Computed values

Compound	Case	Method	Remark	Result
α-cristobalite SiO2(101) with a surface fluorine density of 4.9 nm⁻²	etch step (*O)3SiF + H(g) → (*O)2SiF• + *OH (H• breaking the Si-O back bond, from the O side), computational cell spanning 1.63 nm² in the surface plane	rev-vdW-DF2//r2SCAN+rVV10	r2SCAN+rVV10 missed its lab check on barriers; a lower path may exist; semilocal DFT tends to lower or remove radicals' barriers	activation energy from the adsorbed state 1.44 eV; transition-state energy relative to the separated reactants 1.37 eV; Ea (reverse) 0.60 eV; Ea,overall (largest value of later-state energy minus earlier-state energy) 1.44 eV
Si(110) with a monolayer of H (one on each outermost Si atom)	etch step (*Si)(*SiH)2Si(OH) + H2O(g) + NH3(g) → (*SiH)2Si(OH)2 + *SiH + NH3(g) (H2O breaking the Si-Si back bond, with NH3 as the proton's relay), computational cell spanning 1.25 nm² in the surface plane	RPBE//r2SCAN+rVV10	r2SCAN+rVV10 missed its lab check on barriers; a higher saddle may lie on the way; the saddle covers only a later part of the step	activation energy from the adsorbed state 1.97 eV; transition-state energy relative to the separated reactants 1.58 eV
amorphous Hf2Si2O5N2	reaction Si-O + H2 → Si-H + H-O of one molecule with one Si-O bond, at the bond with the lowest transition state found	PBE0-D3(BJ) on r2SCAN+rVV10 geometries	barely checked against measurements; a learned potential made the glass; probably about 0.2 eV too low, to judge by coupled cluster on molecules; the search is unsure in glasses with a metal; the attacked bond doesn't fully break; a higher saddle may lie on the way; includes the molecule's move from another atom, where it may react more easily	activation barrier ΔE‡ referenced to the molecule's most stable precursor state at the bond 0.82 eV
hydroxylated In2O3 (bixbyite) (111), 3.4 bridging OH/nm^2	reaction O-H* + O-InMe(dmp)* → (O)2In(dmp)* + CH4 (later ligand exchange; following O-H* + InMe2(dmp) → O-InMe(dmp)* + CH4; the grafted In is bonded to one O and one OH of the surface; dmp = 3-dimethylaminopropyl), cell cross-section 1.78 nm² parallel to the surface	r2SCAN+rVV10	this method missed its lab check on barriers; a lower path may exist; may be largely strain	activation energy barrier (Ea) 1.72 eV; reverse activation barrier with an intermediate as starting state 0.73 eV
hydrogen-passivated germanium (110) surface outside the reaction site	reaction SiH2CH3* → SiH* + CH4(g) (elimination from an adsorbed fragment; the group's CH3 leaves with one of its own H atoms) at two bonded surface atoms (Ge-SiH2CH3 and Ge-H), cell cross-section 1.36 nm² parallel to the surface	RPBE//r2SCAN+rVV10	not checked against measurements	forward activation energy, maximum minimum-to-transition-state rise 2.63 eV
bare alpha-MoO3(010)	ligand transfer O* + WOF4 → O-WOF3* + F*, which hands F to a top Mo atom (originally bonded to 6 O), simulation cell with a 1.29 nm² cross-section parallel to the surface	rev-vdW-DF2//r2SCAN+rVV10	not checked against measurements; a higher saddle may lie on the way; a lower path may exist; the slab may be too thin	activation energy from the adsorbed state 1.11 eV; transition-state energy relative to the separated reactants 0.66 eV; Eb,rev 0.23 eV; overall barrier height, max(Ej − Ei) for state j after state i 1.11 eV
clean InP(110)	etch step SOCl2(g) → 2 Cl (each on 1 In) + SO (on 1 In and 1 P) (SOCl2 breaking its S-Cl bond), simulation cell with a 1.47 nm² cross-section parallel to the surface	HSE06-D3(BJ)//r2SCAN+rVV10	not checked against measurements; a lower path may exist	activation energy from the adsorbed state 0.20 eV; transition-state energy relative to the separated reactants -0.46 eV; Eb,rev 1.86 eV; overall barrier height, max(Ej − Ei) for state j after state i 0.20 eV
CH2-bridged OSG (SiCOH) with CH2 at 25% of the bridging sites (modeled as Si32C16O48H32)	reaction Si-O + H2S → Si-SH + H-O of one molecule with one Si-O bond, via the lowest-energy TS located among the bonds studied	PBE0-D3(BJ) on r2SCAN+rVV10 geometries	barely checked against measurements; the glass is a bond-switching model; probably about 0.2 eV too low, to judge by coupled cluster on molecules	activation barrier ΔE‡ referenced to the molecule's most stable precursor state at the bond 1.61 eV
pristine anatase TiO2(001)	etch step COF2(g) → COF (on 1 O and 1 Ti) + F (on 1 Ti) (COF2 breaking its C-F bond), simulation cell with a 1.28 nm² cross-section parallel to the surface	r2SCAN+rVV10	not checked against measurements; a barrierless path may exist; a higher saddle may lie on the way; the path starts from an adduct; the saddle covers only a later part of the step; the surface is metastable, as it has a lower form	activation energy from the adsorbed state 0.46 eV; transition-state energy relative to the separated reactants -2.06 eV
otherwise clean InAs(110)	reaction PH3(g) + CH3* → PH2* + CH4(g) (exchange with a surface group; the molecule's H atom bonds to the surface group's C atom, and the rest of the molecule stays on the surface) at a surface In atom, a neighbouring As bears H, 1.57 nm² cell	ωB97M-V//r2SCAN+rVV10	not checked against measurements	activation energy from the adsorbed state 1.29 eV; transition-state energy relative to the separated reactants 0.52 eV; backward barrier from the adsorbed products 1.65 eV
a-GeSe	reaction Ge-Ge + H2 → Ge-H + H-Ge of one molecule with one Ge-Ge bond, one typical bond, r = 2.55 Å, attacked Ge with CN_Se = 2 and CN_Ge = 2, leaving Ge with CN_Se = 3 and CN_Ge = 1, leaving-atom angles to the bond 105°/115°/132°	rev-vdW-DF2 on r2SCAN+rVV10 geometries	barely checked against measurements; a learned potential made the glass; other bonds change too; probably about 0.2 eV too low, to judge by coupled cluster on molecules; a higher saddle may lie on the way	activation barrier ΔE‡ referenced to the molecule's most stable precursor state at the bond 0.81 eV
amorphous HfO2 with 6.7 OH per nm²	reaction O-H* + O-HfCl3* → (O)2HfCl2* + HCl (later ligand exchange; following O-H* + HfCl4 → O-HfCl3* + HCl; the grafted Hf is bonded to one O and one OH of the surface), 1.19 nm² cell	HSE06-D3(BJ)//r2SCAN+rVV10	r2SCAN+rVV10 missed its lab check on barriers; a higher saddle may lie on the way; may be largely strain; one patch of a glass that a learned potential made	activation energy barrier (Ea) 0.97 eV; backward barrier from the adsorbed products 0.25 eV; energetic span of the reaction path, desorption included (largest rise from any state to a later one) 1.20 eV
clean AlSb (110) facet	reaction H2O(g) → OH* + H* (dissociative adsorption; OH goes to the Al atom and H to the Sb atom) at two bonded surface atoms (bare Al and bare Sb), cell cross-section 1.61 nm² parallel to the surface	r2SCAN+rVV10	this method missed its lab check on barriers	activation energy from the adsorbed state 1.12 eV; transition-state energy relative to the separated reactants -0.13 eV; energy barrier of the reverse step 0.83 eV
β-Si3N4(0001) with 6.0 OH and 6.0 NH per nm²	etch step (*N)SiF3 + HF(g) → *NH + SiF4(g) (HF breaking the last Si-N back bond, with a neighbouring group of the surface as the proton's relay; once the site has reacted with 2 HF), 1.50 nm² cell	r2SCAN+rVV10	this method missed its lab check on barriers; a lower path may exist; the surface is metastable, as it has a lower form	activation energy from the adsorbed state 1.96 eV; transition-state energy relative to the separated reactants 1.29 eV; backward barrier from the surface-bound products 2.24 eV
amorphous Zr2Al2O7	reaction Al-O + H2 → Al-H + H-O of one molecule with one Al-O bond, at the bond with the lowest transition state found	r2SCAN+rVV10	barely checked against measurements; a learned potential made the glass; probably about 0.2 eV too low, to judge by coupled cluster on molecules; the search is unsure in glasses with a metal	activation barrier ΔE‡ referenced to the molecule's most stable precursor state at the bond 0.33 eV
GaN(0001) with 0.75 ML Cl (relative to top-layer Ga)	etch step *GaCl2 + *N + HF(g) + H2O(g) → *GaCl2-F + *N-H + H2O(g), where F is shared with Ga (HF splitting its H-F bond over GaCl2 and N, with H2O as the proton's relay), simulation cell with a 1.05 nm² cross-section parallel to the surface	ωB97M-V//r2SCAN+rVV10	not checked against measurements; a higher saddle may lie on the way; other bonds change too; the polar slab has an unscreened field; the saddle covers only a later part of the step	activation energy from the adsorbed state 2.46 eV; transition-state energy relative to the separated reactants 0.89 eV
bare Pt(111) facet	reaction OMe* + H* → MeOH (ligand's removal by adsorbed hydrogen; following MeOH → OMe* + H*), cell cross-section 1.07 nm² parallel to the surface	r2SCAN+rVV10	not checked against measurements; its electronic state is in doubt	activation energy barrier (Ea) 0.31 eV; backward barrier from the adsorbed products 0.83 eV; energetic span of the reaction path, desorption included (largest rise from any state to a later one) 0.70 eV
clean AlN(10-10)	reaction SiH3(NiPr2) → SiH3* + NiPr2* (dissociative adsorption), cell cross-section 0.93 nm² parallel to the surface	HSE06-D3(BJ)//r2SCAN+rVV10	r2SCAN+rVV10 missed its lab check on barriers; a barrierless path may exist; a lower path may exist	activation energy from the adsorbed state 0.54 eV; transition-state energy relative to the separated reactants -1.36 eV; energy barrier of the reverse step 1.19 eV; overall kinetic barrier (largest cumulative energy climb between any state and a later one) 0.54 eV
clean Si(001)-2×1 with −1.5% in-plane biaxial strain	reaction Bi (adatom) + Si (top layer) → Bi (top layer) + Si (adatom) (an adatom's exchange into the top layer), cell cross-section 2.29 nm² parallel to the surface	rev-vdW-DF2//r2SCAN+rVV10	not checked against measurements; a structure isn't fully relaxed; its electronic state is in doubt; may be too high, as neighbouring dimers tilt alike at a saddle	activation energy barrier (Ea) 1.15 eV; energy barrier of the reverse step 1.28 eV
hydroxylated α-Al2O3(0001), with 15.3 bridging OH per nm²	reaction O-H* + SnCl4 → O-SnCl3* + HCl (first ligand exchange), 1.37 nm² cell	HSE06-D3(BJ)//r2SCAN+rVV10	r2SCAN+rVV10 missed its lab check on barriers	activation energy from the adsorbed state 0.69 eV; transition-state energy relative to the separated reactants -0.81 eV; backward activation energy from the adsorbed product complex 0.39 eV; overall barrier for reaction and desorption, taken as the largest uphill energy difference from any earlier to any later state 0.74 eV
Si0.5Ge0.5(100)-2×1 with one H saturating the dangling bond of each dimer atom	etch step (*Ge)(*Si)GeF2 + HF(g) → (*Ge)GeF3 + *SiH (HF breaking the Ge-Si back bond; once the site has reacted with 1 HF), reacting Ge with initial Ge–F 1.75, 1.77 Å, Ge–Si 2.39 Å and Ge–Ge 2.43 Å, 2.39 Å bond cleaved, 1.22 nm² supercell	rev-vdW-DF2//r2SCAN+rVV10	r2SCAN+rVV10 missed its lab check on barriers; one random arrangement of the alloy	activation energy from the adsorbed state 1.82 eV; transition-state energy relative to the separated reactants 1.44 eV; Ea (reverse) 1.65 eV
clean GaSb(110)	etch step (*Cl)(*SbH)GaCl2 → the surface without it + GaCl3(g) (GaCl3 leaving; once the site has reacted with 3 HCl), simulation cell with a 1.58 nm² cross-section parallel to the surface	r2SCAN+rVV10	not checked against measurements; no saddle was found	forward activation energy 1.43 eV
a-TiSi2O6	reaction Si-O + H2O → Si-OH + H-O of one molecule with one Si-O bond, single site picked for low TS energy, d(Si–O) = 1.66 Å, attacked Si coordination 4 O, leaving O coordination 1 Si + 1 Ti, ∠Si–O–Ti = 142°	rev-vdW-DF2 on r2SCAN+rVV10 geometries	barely checked against measurements; a learned potential made the glass; other bonds change too; probably about 0.2 eV too low, to judge by coupled cluster on molecules; the search is unsure in glasses with a metal	activation barrier ΔE‡ referenced to the molecule's most stable precursor state at the bond 0.37 eV
bare Ge(001)-2×1 surface	reaction NH3(g) → NH2* + H* (dissociative adsorption; NH2 goes to the Ge atom and H to the Sn atom) at neighbouring atoms of two dimers in one row (bare Ge and bare Sn), cell cross-section 2.56 nm² parallel to the surface	r2SCAN+rVV10	this method missed its lab check on barriers	activation energy from the adsorbed state 1.51 eV; transition-state energy relative to the separated reactants 0.30 eV; energy barrier of the reverse step 0.72 eV